Relaxed structures from a DFT study of the reaction Ir(cyclo[C(CH2)CHCHCHCH])* → Ir* + cyclo[C(CH2)CHCHCHCH]* on Ir(211) precovered with 3.7 O per nm²

They can include metastable forms and reference structures, such as a clean host or a free molecule. Learned potentials proposed many of the starting structures, and made any amorphous part.

A slab (Ir72O4), relaxed in rev-vdW-DF2 with the first 36 atoms held:
76
Lattice="10.5678 0 0 -2.1136 10.3543 0 0 0 25" pbc="T T F"
Ir 9.511 0.863 6
Ir 7.397 2.589 6
Ir 5.284 4.314 6
Ir 3.17 6.04 6
Ir 1.057 7.766 6
Ir -1.057 9.492 6
Ir 3.523 0 6.788
Ir 1.409 1.726 6.788
Ir -0.705 3.451 6.788
Ir 7.75 5.177 6.788
Ir 5.636 6.903 6.788
Ir 3.523 8.629 6.788
Ir 5.988 0.863 7.575
Ir 3.875 2.589 7.575
Ir 1.761 4.314 7.575
Ir -0.352 6.04 7.575
Ir 8.102 7.766 7.575
Ir 5.988 9.492 7.575
Ir 0 0 8.363
Ir 8.454 1.726 8.363
Ir 6.341 3.451 8.363
Ir 4.227 5.177 8.363
Ir 2.114 6.903 8.363
Ir 0 8.629 8.363
Ir 2.466 0.863 9.151
Ir 0.352 2.589 9.151
Ir 8.806 4.314 9.151
Ir 6.693 6.04 9.151
Ir 4.579 7.766 9.151
Ir 2.466 9.492 9.151
Ir 7.045 0 9.938
Ir 4.932 1.726 9.938
Ir 2.818 3.451 9.938
Ir 0.705 5.177 9.938
Ir -1.409 6.903 9.938
Ir 7.045 8.629 9.938
Ir 9.496 0.84 10.714
Ir 7.38 2.57 10.709
Ir 5.269 4.293 10.709
Ir 3.151 6.021 10.714
Ir 1.032 7.746 10.707
Ir -1.072 9.463 10.707
Ir 1.396 1.706 11.462
Ir 9.85 3.426 11.467
Ir 7.728 5.151 11.47
Ir 5.614 6.885 11.467
Ir 3.505 8.612 11.462
Ir 1.395 10.338 11.454
Ir 5.999 0.865 12.29
Ir 3.874 2.6 12.29
Ir 1.779 4.317 12.291
Ir -0.32 6.042 12.274
Ir 8.097 7.798 12.274
Ir 5.987 9.509 12.291
Ir 0.026 0.01 13.115
Ir 8.463 1.738 13.114
Ir 6.333 3.443 13.103
Ir 4.237 5.189 13.113
Ir 2.117 6.931 13.115
Ir 0.012 8.644 13.134
Ir 2.449 0.841 13.761
Ir 0.34 2.564 13.766
Ir 8.827 4.32 13.779
Ir 6.694 6.062 13.779
Ir 4.557 7.75 13.766
Ir 2.447 9.471 13.762
Ir 9.1 6.832 14.493
Ir 6.982 0.044 14.636
Ir 2.872 3.398 14.636
Ir 0.606 5.189 14.591
Ir 7.075 8.536 14.59
Ir 4.921 1.713 14.679
O 1.871 4.643 15.848
O 6.288 9.665 15.848
O 6.099 0.987 16.052
O 3.97 2.72 16.053
